First-principles data

Task: estimate the PBEsol ΔSCF on r²SCAN+rVV10 geometries result for a surface Si atom (bonded to F and 2 N, and to F of the adsorbate; 0.4 Å below the adsorbate-free surface's top heavy atom) beside reacted F2 (split into F (on N) and F (on Si)) on β-Si3N4(0001) with 6.0 F and 6.0 NH per nm² (coverage 0.67 per nm²) (remark: its lab check passed, but had no case like this; other products may be lower).
Answer: BE(Si 2p3/2) relative to E_vac of the surface prior to adsorption (single-line experimental calibration) 107.75 eV and Si 2p3/2 CLS relative to the substrate component 1.12 eV

Q: What does r²SCAN ΔSCF on r²SCAN+rVV10 geometries give for a Si atom (in C3H9Si; bonded to 3 C, and to N of the surface) of reacted SiMe3Cl (split into C3H9Si (on Al and N) and Cl (on Al)) on bare AlN(10-10) (coverage 1.08 per nm²) (remark: its lab check passed, but had no case like this; other products may be lower)?
A: The BE(Si 2p3/2) relative to E_vac of the surface prior to adsorption (single-line experimental calibration) is 105.84 eV.

Task: estimate the r²SCAN ΔSCF on r²SCAN+rVV10 geometries result for a surface Si atom (bonded to 4 Ni and Si, and to Cl and W of the adsorbate; 0.2 Å above the adsorbate-free surface's top heavy atom) beside intact adsorbed WOCl4 on clean NiSi(010) surface (indexed in Pnma with b as the shortest axis) (coverage 0.89 per nm²) (remark: its lab check passed, but had no case like this; the thin slab distorts; the surface is metastable, as it has a lower form; at best metastable, as a reacted form is lower).
Answer: Si 2p3/2 binding energy (referenced to the Fermi level, calibrated to one measured line) 99.73 eV, Si 2p3/2 CLS relative to the substrate component 0.16 eV, initial-state part of BE(Si 2p3/2) − BE(substrate Si 2p3/2) 0.16 eV and ΔBE_final(Si 2p3/2) vs. substrate peak 0.00 eV

Q: What does RPBE ΔSCF on r²SCAN+rVV10 geometries give for a Si atom (bonded to O and 3 C) of intact adsorbed SiMe3(OEt) on adsorbate-free Ru (0001) facet (coverage 0.99 per nm²) (remark: its lab check passed, but had no case like this; at best metastable, as a reacted form is lower; the hole is probably overscreened in this small cell)?
A: The Si 2p3/2 binding energy (referenced to the Fermi level, calibrated to one measured line) is 101.28 eV.

Q: What does PBEsol ΔSCF on r²SCAN+rVV10 geometries give for a surface Si atom (bonded to 3 Si, and to S of the adsorbate; 0.2 Å below the adsorbate-free surface's top heavy atom) beside reacted MeSH (split into CH3S (on Si) and H (on Si)) on bare Si(100) p(2×2) surface with tilted dimers (coverage 0.85 per nm²) (remark: its lab check passed, but had no case like this; other products may be lower)?
A: The BE(Si 2p3/2) relative to E_vac of the surface prior to adsorption (single-line experimental calibration) is 104.91 eV and the Si 2p3/2 CLS relative to the substrate component is 0.57 eV.

Task: estimate the r²SCAN ΔSCF on r²SCAN+rVV10 geometries result for a Si atom (in C3H9Si; bonded to 3 C, and to N of the surface) of the adsorbed product of the step SiMe3Cl → SiMe3* + Cl* on TiN(100) (clean surface) (coverage 0.86 per nm²) (remark: its lab check passed, but had no case like this; the product may have lower forms).
Answer: Si 2p3/2 binding energy (referenced to the Fermi level, calibrated to one measured line) 101.61 eV

Q: What does RPBE ΔSCF on r²SCAN+rVV10 geometries give for a surface Si atom (bonded to 3 Co and 2 Si, and to C of the adsorbate; 1.4 Å below the adsorbate-free surface's top heavy atom) beside reacted CF (split into C (on Si) and F (on Si)) on uncovered (111) face of CoSi2 with a terminal silicon–cobalt–silicon trilayer (coverage 0.91 per nm²) (remark: its lab check passed, but had no case like this; other products may be lower)?
A: The Si 2p3/2 binding energy (referenced to the Fermi level, calibrated to one measured line) is 99.71 eV and the Si 2p3/2 CLS relative to the substrate component is 0.21 eV.

Task: estimate the r²SCAN ΔSCF on r²SCAN+rVV10 geometries result for a Si atom (bonded to N and 3 C; one of 2 alike) of intact adsorbed SiMe3(NHSiMe3) on RuAl(110) (clean surface) (coverage 1.00 per nm²) (remark: its lab check passed, but had no case like this; at best metastable, as a reacted form is lower; the hole is probably overscreened in this small cell).
Answer: Si 2p3/2 binding energy (referenced to the Fermi level, calibrated to one measured line) 100.74 eV

Task: estimate the RPBE ΔSCF on r²SCAN+rVV10 geometries result for a Si atom (in Br3Si; bonded to 3 Br, and to Ni of the surface) of reacted SiBr4 (split into Br3Si (on Al and Ni) and Br (on Al and Ni)) on NiAl(110) (clean surface) (coverage 1.08 per nm²) (remark: its lab check passed, but had no case like this; other products may be lower).
Answer: Si 2p3/2 binding energy (referenced to the Fermi level, calibrated to one measured line) 101.26 eV

Task: estimate the PBEsol ΔSCF on r²SCAN+rVV10 geometries result for a Si atom (bonded to N and 3 C; one of 2 alike) of intact adsorbed SiMe3(NHSiMe3) on bare Rh(111) (coverage 1.01 per nm²) (remark: its lab check passed, but had no case like this; at best metastable, as a reacted form is lower).
Answer: Si 2p3/2 binding energy (referenced to the Fermi level, calibrated to one measured line) 100.11 eV

Task: estimate the PBEsol ΔSCF on r²SCAN+rVV10 geometries result for bare 4H-SiC(11-20).
Answer: Si 2p3/2 binding energy (interior line, about 5 Å deep, referenced to the vacuum level, calibrated to one measured line) 105.57 eV and C 1s binding energy (interior line, about 5 Å deep, referenced to the vacuum level, calibrated to one measured line) 288.10 eV

Task: estimate the PBEsol ΔSCF on r²SCAN+rVV10 geometries result for α-cristobalite-type SiO2(101) with a surface OCH3 concentration of 4.9 × 10¹⁸ m⁻² (remark: its lab check passed, but had no case like this).
Answer: Si 2p3/2 binding energy (interior line, about 5 Å deep, referenced to the vacuum level, calibrated to one measured line) 107.39 eV and O 1s binding energy (interior line, about 5 Å deep, referenced to the vacuum level, calibrated to one measured line) 536.86 eV

Q: What does PBEsol ΔSCF on r²SCAN+rVV10 geometries give for a Si atom (bonded to 2 H and 2 Cl, and to O of the surface) of intact adsorbed SiH2Cl2 on amorphous Al2O3 surface at a coverage of 7.2 OH per nm² (coverage 0.90 per nm²) (remark: its lab check passed, but had no case like this; one small patch, and a learned potential made the glass; the surface is metastable, as it has a lower form; a bond of the surface opens)?
A: The BE(Si 2p3/2) relative to E_vac of the surface prior to adsorption (single-line experimental calibration) is 107.18 eV.

Q: What does HSE06 ΔSCF on r²SCAN+rVV10 geometries give for a Si atom (in C3H9Si; bonded to 3 C, and to P of the surface) of the adsorbed product of the step SiMe3(NMe2) → SiMe3* + NMe2* on InP(110) (clean surface) (coverage 0.68 per nm²) (remark: its lab check passed, but had no case like this; the product may have lower forms)?
A: The BE(Si 2p3/2) relative to E_vac of the surface prior to adsorption (single-line experimental calibration) is 105.14 eV.

Task: estimate the PBEsol ΔSCF on r²SCAN+rVV10 geometries result for a Si atom (bonded to N and 3 C; one of 2 alike) of intact adsorbed SiMe3(NHSiMe3) on surface-hydroxylated m-HfO2(-111) (2.3 OH_t and 2.3 OH_br per nm²) (coverage 0.76 per nm²) (remark: its lab check passed, but had no case like this).
Answer: BE(Si 2p3/2) relative to E_vac of the surface prior to adsorption (single-line experimental calibration) 105.79 eV

Task: estimate the PBEsol ΔSCF on r²SCAN+rVV10 geometries result for a surface Si atom (bonded to Si and 3 Ti, and to C of the adsorbate; 0.1 Å above the adsorbate-free surface's top heavy atom) beside intact adsorbed W(CO)6 on pristine (001) facet of C54-type TiSi2 (coverage 0.64 per nm²) (remark: its lab check passed, but had no case like this; the thin slab distorts; the surface is metastable, as it has a lower form; at best metastable, as a reacted form is lower).
Answer: Si 2p3/2 binding energy (referenced to the Fermi level, calibrated to one measured line) 99.50 eV and Si 2p3/2 CLS relative to the substrate component 0.34 eV

Q: What does r²SCAN ΔSCF on r²SCAN+rVV10 geometries give for a Si atom (bonded to 3 Cl and Si) of intact adsorbed Si2Cl6 on bare amorphous InGaZnO4 substrate (coverage 0.86 per nm²) (remark: its lab check passed, but had no case like this; one small patch, and a learned potential made the glass; at best metastable, as a reacted form is lower)?
A: The BE(Si 2p3/2) relative to E_vac of the surface prior to adsorption (single-line experimental calibration) is 108.27 eV.

Q: What does r²SCAN ΔSCF on r²SCAN+rVV10 geometries give for a Si atom (in SiH; bonded to H, and to 3 Mo of the surface) of reacted SiH2Cl2 (split into SiH2 (on Mo) and 2 × Cl (on Mo)) on adsorbate-free Mo (110) facet (coverage 0.89 per nm²) (remark: its lab check passed, but had no case like this; other products may be lower)?
A: The Si 2p3/2 binding energy (referenced to the Fermi level, calibrated to one measured line) is 98.99 eV.

Task: estimate the r²SCAN ΔSCF on r²SCAN+rVV10 geometries result for a Si atom (in H7NSi3; bonded to 2 H and N, and to 2 W of the surface; Si-N 1.82 Å, Si-surface W 2.53 to 2.65 Å) of reacted trisilylamine (split into H8NSi3 (on W) and H (on W)) on adsorbate-free W (110) facet (coverage 0.88 per nm²) (remark: its lab check passed, but had no case like this; other products may be lower).
Answer: Si 2p3/2 binding energy (referenced to the Fermi level, calibrated to one measured line) 100.59 eV

Q: What does r²SCAN ΔSCF on r²SCAN+rVV10 geometries give for a Si atom (bonded to N and 3 C) of intact adsorbed SiMe3(NMe2) on MgO(100) (clean surface) (coverage 0.71 per nm²) (remark: its lab check passed, but had no case like this)?
A: The BE(Si 2p3/2) relative to E_vac of the surface prior to adsorption (single-line experimental calibration) is 105.74 eV.